[RPBE//r²SCAN+rVV10] O adsorbed on clean GaAs(110), coverage 0.7 nm⁻², removal of one surface atom as GaO(g), 1.35 nm² slab cell (remark: not checked against measurements; a rebuilt layer, which a real surface needn't reach; an upper bound): removal energy (at the easiest site found, with any ligands taken from the surface) = 5.26 eV
[rev-vdW-DF2//r²SCAN+rVV10] Ir(111), with a quarter layer of O in fcc hollows (2×2), after adsorbing 23.6 F per nm², removal of one surface atom as IrF3(g), 1.02 nm² cell (remark: not checked against measurements; a rebuilt layer, which a real surface needn't reach; an upper bound): removal energy (at the easiest site found, with any ligands taken from the surface) = 3.76 eV
[HSE06//r²SCAN+rVV10] O adsorbed at 21.7 per nm² on H-terminated Ge(111) (one H on each top Ge), removal of one surface atom as GeO(g), 1.25 nm² slab cell (remark: not checked against measurements; a rebuilt layer, which a real surface needn't reach; an upper bound): removal energy (at the easiest site found, with any ligands taken from the surface) = 4.05 eV
[HSE06//r²SCAN+rVV10] initially adsorbate-free p(2×2) buckled-dimer Si0.5Ge0.5(100), bearing 19.6 adsorbed O atoms per nm², removal of one surface atom as GeO(g), 1.23 nm² slab cell (remark: not checked against measurements; a rebuilt layer, which a real surface needn't reach; an upper bound; one random arrangement of the alloy): removal energy (at the easiest site found, with any ligands taken from the surface) = 3.56 eV